When TaNbP2 (P-6) is calculated with PET-OMat-S (machine-learned potential) (remark: without LO-TO splitting), the highest phonon wavenumber at q = 0 (without LO–TO splitting) is 400 cm-1.
We ran PBE0@PBE on a sheet of zirconium disulphide (uniaxially strained by -0.75% along a shortest lattice vector) and found that its ionisation energy is 7.31 eV.
When h-boron nitride (P6_3/mmc) (-1.5% (0001) biaxial strain) is calculated with GFN1-xTB (tight binding) (remark: doubtful), the harmonic average of the effective mass of holes over crystal directions is 1.215 m₀.
We ran DFT-PBEsol on La2ScAlO6 (P4/mbm) and found that its energy relative to the I4/m ordering is 13.97 meV atom⁻¹.